Calculated properties

## triclinic NbVAu (space group P-1)
DFT-r2SCAN results
logarithmic volume derivative of the magnetic moment: 5.88
B: 153 GPa

## Ni4In (space group I4/m)
DFT-r2SCAN results
reflectance at 450 nm: 57 %
reflectance at 550 nm: 62 %
reflectance at 633 nm: 65 %
reflectance at 650 nm: 65 %

## Na2Rh2GeS6 (space group C2/m)
DFT-r2SCAN results
minimum Rh–S interatomic distance: 2.37 Å
minimum Ge–S interatomic distance: 2.40 Å
minimum Na–S interatomic distance: 2.85 Å

## monoclinic MgCo$_3$O$_6$ (space group C2)
r2SCAN+U results
11 component of the elastic stiffness tensor in Voigt notation: 342 GPa
12 component of the elastic stiffness tensor in Voigt notation: 99.1 GPa
13 component of the elastic stiffness tensor in Voigt notation: 54.4 GPa
22 component of the elastic stiffness tensor in Voigt notation: 362 GPa
23 component of the elastic stiffness tensor in Voigt notation: 59.0 GPa
33 component of the elastic stiffness tensor in Voigt notation: 173 GPa

## monoclinic Cu$_3$MnSe$_2$S$_2$ (space group C2)
DFT-r2SCAN results
electric field gradient V$_{zz}$ at S: 0.26 ×10²¹ V/m²
electric field gradient asymmetry η at the sulfur nucleus: 0.63
absolute value of the nuclear quadrupole coupling constant of sulfur: 0.433 MHz
highest S NQR frequency: 0.231 MHz

## tetragonal Nb$_5$Fe$_4$Si$_4$ (space group I4/m)
DFT-r2SCAN results
mean atomic volume: 14 Å3/atom

## tetragonal Ac$_3$MoN$_5$ (space group I4/mcm)
r2SCAN shifted to the HSE06 gap results
n(0): 2.76
high-frequency dielectric constant ε$_∞$: 7.60
refractive index at a wavelength of 589 nm: 3.03
Δn (long-wavelength limit): 0.087
birefringence at 589 nm: 0.159
energy at which direct absorption first reaches 1 per micrometre: 2.24 eV

## monoclinic BiCd$_4$O(BO$_3$)$_3$ (space group Cm)
DFT-r2SCAN results
computed E$_g$: 2.7 eV

## tetragonal HfCoGe$_2$ (space group P4/nmm)
DFT-r2SCAN results
magnetic moment: 0.0 μB per atom

## tetragonal Y$_2$CoIr$_3$Ge$_4$ (space group P-4m2)
DFT-r2SCAN results
mean Bader charge on yttrium atoms: 1.82 e
mean Bader charge on cobalt atoms: -0.10 e
mean Bader charge on iridium atoms: -1.41 e
mean Bader charge on germanium atoms: 0.17 e

## triclinic C$_{24}$H$_{18}$N$_4$O$_6$PdS$_2$ (space group P-1)
r2SCAN+rVV10 shifted to the HSE06 gap results
n (λ = 589 nm, E at 25° to c): 1.72
refractive index at 589 nm in a direction 43° from the b axis: 1.82
refractive index at 589 nm in a direction 18° from the a axis: 1.94

## trigonal CaCoRuO$_6$ (space group P312)
r2SCAN+U results
ΔE$_{hull}$: 72 meV atom⁻¹
mass per unit volume: 4.60 g cm⁻³

## monoclinic VMnPd$_3$ (space group C2/c)
DFT-r2SCAN results
magnetic moment: 0.0 μB per atom

## orthorhombic Cu$_2$InF$_6$ (space group Pnnm)
DFT-HSE06 results
magnitude of the largest Cu magnetic moment within atomic spheres: 0.44 μ_B

## CeVBr6 (space group C2/m)
r2SCAN+U+rVV10 results
minimum V–Br interatomic distance: 2.61 Å
minimum Ce–Br interatomic distance: 2.78 Å

## rhombohedral NiFe$_3$Sn$_2$(PO$_4$)$_6$ (space group R3)
r2SCAN+U results
electron occupation of the 3d subshell per nickel atom: 8.2
barycentre of the filled part of the Ni 3d band referenced to the valence band edge E$_v$: -3.88 eV
electron occupation of the 3d subshell per iron atom: 5.8
barycentre of the filled part of the Fe 3d band referenced to the valence band edge E$_v$: -6.24 eV
electron occupation of the 5s subshell per tin atom: 0.7
barycentre of the filled part of the Sn 5s band referenced to the valence band edge E$_v$: -10.24 eV